DFT results

| Formula | Space group | System | Method | Remark | Result |
|---|---|---|---|---|---|
| GeCu₂O₄ | Fddd | Te-for-Ge substitution (Te_Ge), 1-in-4 replacement | HSE06 | not the ground state | N(E) within ~0.4 eV of E_F 0.000 states/eV per atom; net spin magnetic moment per cell 8 μ_B; largest single-site spin moment (m_max) 0.772 μ_B |
| Fe7Co5Ni2 | P4/mmm | Pt substituting for Fe (site 4 of 4), 7.14% Pt | PBEsol | - | N(E) within ~0.4 eV of E_F 0.955 states/eV per atom; spin polarization near E_F -66.30 %; net spin magnetic moment per cell 56.25 μ_B; largest single-site spin moment (m_max) 3.042 μ_B |
| BaPdSn | P213 | - | r2SCAN | - | N(E) within ~0.4 eV of E_F 0.347 states/eV per atom |
| ScTiO | P4/nmm | - | revTPSS | - | N(E) within ~0.4 eV of E_F 0.820 states/eV per atom |
| Ga₂FeZr₆ | P6̄2m | Pb-for-Ga substitution (Pb_Ga), 1-in-6 replacement | OFR2 | - | N(E) within ~0.4 eV of E_F 1.066 states/eV per atom |
| Pb₃Zr₅Te | P6₃/mcm | - | HSE06 | - | N(E) within ~0.4 eV of E_F 0.355 states/eV per atom |
| Ta2RuSi2 | C2/m | Nb substituting for Ta (10-fold site), 1 in 12 | HSE06 | - | N(E) within ~0.4 eV of E_F 0.334 states/eV per atom |
| W₃NbSSe₇ | Pm | neutral Se vacancy defect (v_Se) (site 2 of 7), calculated in a cell of 24 atoms | GFN1-xTB (tight binding) | - | N(E) within ~0.4 eV of E_F 0.501 states/eV per atom |
| Si₃GeSn₂ | P3m1 | - | r2SCAN+rVV10 | - | N(E) within ~0.4 eV of E_F 0.161 states/eV per atom |
| Sn₃TaS₄Se₄ | P2/m | Br-for-Se substitution (Br_Se) (next to 3 Sn), 1-in-8 replacement | GAM | - | N(E) within ~0.4 eV of E_F 0.287 states/eV per atom |
| AlZnCu₂Se₄ | I4̄2m | Si-for-Al substitution (Si_Al), 1-in-4 replacement | LDA | - | N(E) within ~0.4 eV of E_F 0.441 states/eV per atom |
| MnPd9Ga2 | P4/mmm | - | PBEsol | not the ground state | N(E) within ~0.4 eV of E_F 0.771 states/eV per atom; spin polarization near E_F 6.83 %; largest single-site spin moment (m_max) 3.748 μ_B |
| Ni3Ti-type Pt₃Ti | - | Cd-for-Pt substitution (Cd_Pt) (site 2 of 2), dopant: Cd, 8.33% | WC | - | N(E) within ~0.4 eV of E_F 0.687 states/eV per atom |
| Al₂NbTi₃C₂ | P3m1 | neutral Ti vacancy defect (v_Ti) (site 2 of 3), calculated in a cell of 32 atoms | LDA | - | N(E) within ~0.4 eV of E_F 0.582 states/eV per atom |
| rock-salt TaC | Fm3̄m | In-for-Ta substitution (In_Ta), 1-in-27 replacement | r2SCAN+SOC | - | N(E) within ~0.4 eV of E_F 0.272 states/eV per atom |
| UO2 | Fm-3m | neutral U vacancy, 24-atom cell | OFR2 | doubtful | N(E) within ~0.4 eV of E_F 0.819 states/eV per atom; spin polarization near E_F 91.21 % |
| Y5As3 | P63/mcm | - | r2SCAN | - | N(E) within ~0.4 eV of E_F 0.664 states/eV per atom |
| UB12 | Fm-3m | - | PBEsol | - | N(E) within ~0.4 eV of E_F 0.334 states/eV per atom |
| MoMnNb₄ | P2/m | - | optPBE-vdW | - | N(E) within ~0.4 eV of E_F 0.716 states/eV per atom |
| Pd₁₄CrTe | P4/mmm | neutral Pd vacancy defect (v_Pd) (site 2 of 5), calculated in a cell of 32 atoms | r2SCAN+rVV10 | - | N(E) within ~0.4 eV of E_F 1.158 states/eV per atom; spin polarization near E_F 21.37 %; largest single-site spin moment (m_max) 3.524 μ_B |
| CoTiSi | P6̄2m | Au-for-Si substitution (Au_Si) (next to 6 Co and 3 Ti), dopant: Au, 16.7% | LAK | doubtful: the average over energy may be far from the value at the Fermi level itself, and can even change the other way | N(E) within ~0.4 eV of E_F 0.650 states/eV per atom |
| Ga₃NiSc₃Si₂ | P31m | neutral Ni-on-Si antisite (Ni_Si), calculated in a cell of 27 atoms | LDA | - | N(E) within ~0.4 eV of E_F 0.419 states/eV per atom |
| Sn₈Cu₇Au | P2/m | neutral H interstitial (Hᵢ), calculated in a cell of 32 atoms | r2SCAN | - | N(E) within ~0.4 eV of E_F 0.310 states/eV per atom |
| MoSnO₄ | I4₁md | W-for-Mo substitution (W_Mo), 1-in-4 replacement | r2SCAN | not the ground state; doubtful: the average over energy may be far from the value at the Fermi level itself, and can even change the other way | N(E) within ~0.4 eV of E_F 0.124 states/eV per atom |
| NiTi₅Sb₃ | P6₃/mcm | - | r2SCAN+SOC | - | N(E) within ~0.4 eV of E_F 0.718 states/eV per atom |
| Ti3Cr2Si3 | P63/mcm | Hf substituting for Ti, 1 in 12 | r2SCAN+SOC | - | N(E) within ~0.4 eV of E_F 0.685 states/eV per atom |
| MoZrSe₃Te | P3m1 | - | HISS | - | N(E) within ~0.4 eV of E_F 0.223 states/eV per atom |
| Fe2Ir4GaAl | P4/mmm | Ru substituting for Ir, 1 in 16 | r2SCAN | - | N(E) within ~0.4 eV of E_F 0.510 states/eV per atom; spin polarization near E_F -55.27 %; net spin magnetic moment per cell 36.96 μ_B; largest single-site spin moment (m_max) 3.459 μ_B |
| Zr5S8 | R-3m | - | HISS | doubtful | N(E) within ~0.4 eV of E_F 0.304 states/eV per atom |
| BiRhS₂ | R3̄m | Mn-for-Rh substitution (Mn_Rh), dopant: Mn, 14.3% | r2SCAN | - | N(E) within ~0.4 eV of E_F 0.224 states/eV per atom; spin polarization near E_F 32.67 %; net spin magnetic moment per cell 3.715 μ_B; largest single-site spin moment (m_max) 3.675 μ_B |
| CuAuBa₂ | Amm2 | neutral Ba vacancy defect (v_Ba) (6-fold site), calculated in a cell of 24 atoms | PBEsol | - | N(E) within ~0.4 eV of E_F 0.692 states/eV per atom |
| Pt₂La₃Si₄ | C2/m | neutral Pt-on-Si antisite (Pt_Si) (next to 2 Pt and 1 Si), calculated in a cell of 27 atoms | HISS | - | N(E) within ~0.4 eV of E_F 0.403 states/eV per atom |